First-principles data

crystal; space group; theory; average distance between Li and its 6 nearest neighbours [Å]
Li3Cu2Cl5; C2/m; DFT (PBEsol); 2.593
monoclinic dilithium carbonate; C2/m, no. 12; DFT (PBE); 2.195
monoclinic Li2CoAlO4; C2/m, no. 12; DFT (PBEsol); 2.090
orthorhombic NaLi5CdCl8; Immm, no. 71; DFT (PBE); 2.638
NaLiCa2H2Si2O8; P1; DFT (PBEsol); 2.291